Computed values

According to PET-MAD-S 1.6 (machine-learned potential), Ca₄PbTe₅ [I4/mmm, No. 139] has a VRH shear modulus G of 25.18 GPa, a Hill-averaged Young's modulus of 62.60 GPa, an elastic stiffness coefficient c11 of 73.34 GPa, an elastic stiffness coefficient c12 of 35.18 GPa, an elastic stiffness coefficient c13 of 14.08 GPa and an elastic stiffness coefficient c33 of 92.19 GPa.
At the r2SCAN+D3(BJ)-ATM level, the point defect Mg_Ga (site 1 of 4) in Ga₄PSb₃ [R3m, No. 160] (substituted fraction x = 1/16) shows a mean density of states in a window of roughly ±0.4 eV centred on EF of 0.124 states/eV per atom.
According to LDA, the point defect Ru_Al in delafossite silver aluminate [R-3m, No. 166] (substituted fraction x = 1/7) (remark: doubtful: it includes the strain energy of another functional's geometry) has a ΔE_sub of 6.41 eV.
At the HLE16 level, the neutral point defect Al_Fe in FeAlF₆ [P-31c, No. 163] (periodic cell with 48 atoms) shows a cell spin magnetic moment of 25 μ_B and a maximum local spin moment of 4.213 μ_B.
According to GGA-PBEsol, a thin (100)-oriented layer of SrAu₅Zn (t ≈ 11 Å, outermost Au atoms replaced with Pt) (remark: doubtful) has a mean density of states in a window of roughly ±0.2 eV centred on EF of 0.319 states/eV per atom.
At the LDA level, ZrRhGe [Pnma, No. 62] (remark: doubtful: it includes the strain energy of another functional's geometry) shows a ΔEf of -0.99 eV atom⁻¹.
At the MACE-MPA-0 (machine-learned potential) level, the neutral point defect V_Cd in a sheet of CdMn₂Br₆ (36-atom simulation cell, with respect to the elemental phases) shows an E_f of 1.66 eV.
At the r²SCAN level, the neutral point defect V_Co in RuRh₃Co₂Al₆ [P4/mmm, No. 123] (periodic cell with 48 atoms) shows a mean density of states in a window of roughly ±0.4 eV centred on EF of 0.309 states/eV per atom, a spin polarisation near the Fermi level of 11.06 %, a cell spin magnetic moment of 2.628 μ_B and a maximum local spin moment of 0.796 μ_B.
At the HISS level, the point defect La_Nb in monoclinic aluminum niobate [C2/m, No. 12] (substituted fraction x = 1/6) shows a calculated widest DOS gap near the Fermi level EF of 5.618 eV and a calculated E_LUMO − E_HOMO of 5.618 eV.
At the GGA-PBEsol level, a thin (110)-oriented layer of Zr₃NbPd₂ (film thickness ~10 Å, {110}-oriented with respect to the parent cubic axes) shows a cell length a of 4.767 angstrom, a cell length b of 9.770 angstrom, an average distance from each atom to its closest neighbor of 2.741 angstrom and a thickness between the outermost atoms of 7.481 angstrom.
According to PBE0, ScAgSe₂ [P-3m1, No. 164] has a calculated E_gap of 2.19 eV.
At the GGA-PBEsol level, the (101) surface of Ti4FeRh [P4/mmm] (11.4 Å film) shows an electron work function of 3.38 eV.